DFT results

[r2SCAN] Zn2Hg2S2TeSe (Pm) (remark: doubtful: it includes the strain energy of another functional's geometry): energy of mixing from ZnHgSSe and ZnHgSTe in the P3m1 structure = 2.079 meV/atom
[PBE] Zn₄Hg₄S₄Te₃Se (P3m1, no. 156): energy of mixing from ZnHgSSe and ZnHgSTe in the P3m1 structure = 1.409 meV/atom